{"compound": "YMoO4 (yttrium molybdenum oxide)", "space_group": "C2/c", "method": "HSE03", "volume [Å3/atom]": 12.1}
{"compound": "ordered ZnSe0.8Te0.2", "space_group": "R3m", "method": "vdW-DF-cx", "volume [Å3/atom]": 24.5}
{"compound": "Pb3SnS4 (lead tin sulfide)", "space_group": "C2/m", "method": "BEEF-vdW", "volume [Å3/atom]": 27.3}
{"compound": "intermetallic WNi", "space_group": "P4/mmm", "method": "DFT (PBEsol)", "volume [Å3/atom]": 13.0}
{"compound": "Pb4S3SeSnTe", "space_group": "Imm2", "method": "hybrid DFT (HSE06)", "volume [Å3/atom]": 28.6}
{"compound": "ordered Mg0.25Hg0.75S", "space_group": "C2/m", "method": "LC-ωPBE", "volume [Å3/atom]": 21.2}
{"compound": "Zn3HgS4", "space_group": "Amm2", "method": "Stillinger-Weber (force field)", "volume [Å3/atom]": 23.3}
{"compound": "intermetallic BaSrAuZn", "space_group": "R3m", "method": "DFT (r2SCAN)", "volume [Å3/atom]": 37.4}
{"compound": "intermetallic Pt2CuZn", "space_group": "P4/mmm", "method": "DFT (PBEsol)", "volume [Å3/atom]": 13.6}
{"compound": "S3SeSnV", "space_group": "P3m1", "method": "HSE06+D3(BJ)", "volume [Å3/atom]": 19.4}
{"compound": "VWRh6", "space_group": "P4/mmm", "method": "PET-MAD-S 1.6 (machine-learned potential)", "volume [Å3/atom]": 13.8}
{"compound": "La4Pd3O8 (lanthanum palladium oxide)", "space_group": "I4/mmm", "system": "+1.6% biaxial strain parallel to (001)", "method": "hybrid DFT (HSE06)", "volume [Å3/atom]": 14.9}
{"compound": "Ti2RuAgAl2", "space_group": "P-6m2", "method": "PET-OMAD-S (machine-learned potential)", "volume [Å3/atom]": 15.2}
{"compound": "LuInV2O8 (lutetium indium vanadium oxide)", "space_group": "I-4m2", "method": "r²SCAN+rVV10", "volume [Å3/atom]": 12.4}
{"compound": "ordered Hf0.2Zr0.8", "space_group": "Immm", "system": "+1% biaxial strain parallel to (010)", "method": "PET-MAD-S 1.6 (machine-learned potential)", "volume [Å3/atom]": 23.4}
{"compound": "orthorhombic cesium tin tribromide", "space_group": "Pnma", "method": "Hartree-Fock", "volume [Å3/atom]": 45.0}
{"compound": "Co2WSi3 (cobalt tungsten silicide)", "space_group": "P-4m2", "method": "DFT (PBEsol)", "volume [Å3/atom]": 13.3}
{"compound": "ZrV2CuN (zirconium vanadium copper nitride)", "space_group": "P4/mmm", "method": "mBEEF", "volume [Å3/atom]": 13.4}
{"compound": "Ba5In", "space_group": "P4/mmm", "method": "hybrid DFT (HSE06)", "volume [Å3/atom]": 58.1}
{"compound": "ordered In0.8Ga0.2P0.2As0.8", "space_group": "R3m", "system": "+1.5% biaxial strain parallel to (0001)", "method": "DFT (r2SCAN)", "volume [Å3/atom]": 27.4}
{"compound": "ScTiSnN (scandium titanium tin nitride)", "space_group": "P63mc", "method": "DFT (PBEsol)", "volume [Å3/atom]": 15.2}
{"compound": "Y3In3Bi2O14", "space_group": "C2", "method": "SevenNet-0 (machine-learned potential)", "volume [Å3/atom]": 13.9}
{"compound": "intermetallic FeRu3Ga12", "space_group": "Amm2", "system": "+1.2% biaxial strain parallel to (001)", "method": "hybrid DFT (HSE06)", "volume [Å3/atom]": 17.3}
{"compound": "AgNaRb2Se4Ti", "space_group": "C222", "system": "at 2 GPa", "method": "DFT-LDA", "volume [Å3/atom]": 26.8}